Calculations on a B dopant on a Si site neighboring a Mg dopant on a Si site (B_Si–Mg_Si) in 4H-CSi (P63mc) (4H polytype, charge -1, spin 1, on the quasi-cubic site of Si and the quasi-cubic site of Si, about C1 symmetry, nucleus: C with 3 Si at 1.83 Å and 1 Mg at 2.09 Å, 3.6 Å from the atom with the most spin) with r²SCAN on HSE06 geometries (remark: the ground state is unsure) yield an atomic spin population (Voronoi partitioning) of 0.111 electrons.
With PBEsol on HSE06 geometries, we obtain for a S dopant on a P site neighboring a Ga vacancy (S_P–V_Ga) in 3C-GaP (charge -1, spin 1/2, about Cs symmetry, nucleus: Ga with 4 P at 2.37 to 2.41 Å, 2.37 Å from the atom with the most spin, mean of 2 alike) an atomic spin population (Voronoi partitioning) of 0.025 electrons.
Calculations on a C dopant on an O site neighboring a S dopant on an O site (C_O–S_O) in alpha-quartz O2Si (charge +1, spin 1/2, about C1 symmetry, nucleus: Si with 3 O at 1.58 to 1.60 Å and 1 S at 2.27 Å, 3.61 Å from the atom with the most spin) with hybrid DFT (HSE06) yield an atomic spin population (Voronoi partitioning) of 0.047 electrons, a s-projected spin magnetization within the atom's PAW sphere of 0.008 electrons, a net p-electron spin within the atom's projector augmented-wave sphere of 0.015 electrons and a Nd↑ − Nd↓ in the atom's PAW sphere of 0.005 electrons.
Calculations on a substitutional Se impurity neighboring the H interstitial (Se_Si–H_i) in diamond cubic Si (charge 0, spin 1/2, about C3v symmetry, nucleus: Si with 4 Si at 2.35 to 2.36 Å, 3.76 Å from the atom with the most spin, mean of 6 alike) with DD-PBE0 on HSE06 geometries (remark: the cell is far too small for this state) yield an atomic spin population (Voronoi partitioning) of 0.014 electrons.
Calculations on a Pt dopant on a Hf site (Pt_Hf) in HfO4Zr (Pc) (polar orthorhombic phase, Hf and Zr in alternate (001) planes, charge -3, spin 1/2, about C1 symmetry, nucleus: Zr with 7 O at 2.07 to 2.32 Å, 3.9 Å from the atom with the most spin) with DD-PBE0 on HSE06 geometries (remark: this charge is never the stable one) yield an atomic spin population (Voronoi partitioning) of 0.009 electrons.
With r²SCAN on HSE06 geometries, we obtain for a Si dopant on a Hf site neighboring a Sn dopant on a Hf site (Si_Hf–Sn_Hf) in monoclinic HfO2 (P21/c) (charge -1, spin 1/2, about C1 symmetry, nucleus: Hf with 7 O at 2.05 to 2.26 Å, 4.02 Å from the atom with the most spin) (remark: this charge is never the stable one) an atomic spin population (Voronoi partitioning) of 0.008 electrons.
With PBEsol on HSE06 geometries, we obtain for a Ge dopant on an Y site neighboring a N dopant on an O site (Ge_Y–N_O) in cubic O3Y2 (charge +3, spin 1/2, on the Y site with 6 O at a mean 2.28 Å, about C1 symmetry, nucleus: Y with 5 O at 2.16 to 2.28 Å, 3.27 Å from the atom with the most spin) an atomic spin population (Voronoi partitioning) of 0.005 electrons.
With r²SCAN on HSE06 geometries, we obtain for the C interstitial (C_i) in alpha-Ge (at the measured lattice, charge +1, spin 1/2, about C2v symmetry, nucleus: Ge with 1 C at 1.95 Å and 3 Ge at 2.43 to 2.55 Å, 1.95 Å from the atom with the most spin, mean of 2 alike) an atomic spin population (Voronoi partitioning) of -0.010 electrons.
Calculations on a N dopant on an O site neighboring a Si dopant on a Zr site (N_O–Si_Zr) in monoclinic O2Zr (P21/c) (charge +2, spin 1/2, on the O site with 3 Zr at a mean 2.09 Å, about C1 symmetry, nucleus: Si with 4 O at 1.71 to 1.79 Å and 1 N at 1.84 Å, part of the defect, 1.84 Å from the atom with the most spin) with r²SCAN on HSE06 geometries yield an atomic spin population (Voronoi partitioning) of -0.004 electrons.
Calculations on Mg on Ga's site next to Sn on Ga's site in beta-Ga2O3 (C2/m) (charge +1, spin 1/2, on the Ga site with 6 O at a mean 2.00 Å and the Ga site with 6 O at a mean 2.00 Å, about C1 symmetry, nucleus: Sn with 6 O at 1.99 to 2.11 Å, part of the defect, 4.82 Å from the atom with the most spin) with DD-PBE0 on HSE06 geometries yield an atomic spin population (Voronoi partitioning) of 0.000 electrons.
With hybrid DFT (HSE06), we obtain for a F dopant on an O site neighboring an O vacancy (F_O–V_O) in tetragonal O4SiZr (I41/amd) (charge 0, spin 1/2, about Cs symmetry, nucleus: Zr with 7 O at 2.08 to 2.29 Å and 1 F at 2.09 Å, 4.37 Å from the atom with the most spin) (remark: this charge is never the stable one) an atomic spin population (Voronoi partitioning) of 0.006 electrons, a s-projected spin magnetization within the atom's PAW sphere of 0.002 electrons, a net p-electron spin within the atom's projector augmented-wave sphere of 0.001 electrons and a Nd↑ − Nd↓ in the atom's PAW sphere of 0.005 electrons.
Calculations on an Al dopant on a La site neighboring the H interstitial (Al_La–H_i) in hexagonal La2O3 (charge 0, spin 1/2, about C1 symmetry, nucleus: La with 7 O at 2.41 to 2.99 Å, 3.8 Å from the atom with the most spin) with PBEsol on HSE06 geometries (remark: this charge is never the stable one; the cell is far too small for this state) yield an atomic spin population (Voronoi partitioning) of 0.116 electrons.
Calculations on Si on In's site next to interstitial H in zinc-blende InP (F-43m) (charge +1, spin 1/2, about C3v symmetry, nucleus: P with 1 H at 1.58 Å and 3 In at 2.55 Å, with the most spin) with DD-PBE0 on HSE06 geometries (remark: this charge is never the stable one) yield an atomic spin population (Voronoi partitioning) of 0.287 electrons.
Calculations on Sn on C's site next to a vacancy of C in C (Fd-3m) (charge 0, spin 1, about D3d symmetry, nucleus: C with 4 C at 1.52 to 1.55 Å, 2.4 Å from the atom with the most spin, mean of 12 alike) with r²SCAN on HSE06 geometries yield an atomic spin population (Voronoi partitioning) of 0.017 electrons.
Calculations on a Hf dopant on an Al site neighboring an Y dopant on an Al site (Hf_Al–Y_Al) in α-Al2O3 (charge 0, spin 1/2, about C3 symmetry, nucleus: Y with 6 O at 2.09 to 2.28 Å, part of the defect, 2.82 Å from the atom with the most spin) with PBEsol on HSE06 geometries yield an atomic spin population (Voronoi partitioning) of 0.183 electrons.
With PBEsol on HSE06 geometries, we obtain for a B dopant on a Ga site neighboring a Ga-on-As antisite (B_Ga–Ga_As) in zinc blende AsGa (charge +1, spin 1/2, about Cs symmetry, nucleus: Ga with 3 As at 2.44 to 2.47 Å and 1 Ga at 2.57 Å, 2.57 Å from the atom with the most spin, mean of 2 alike) (remark: probably depends on the cell's size) an atomic spin population (Voronoi partitioning) of 0.106 electrons.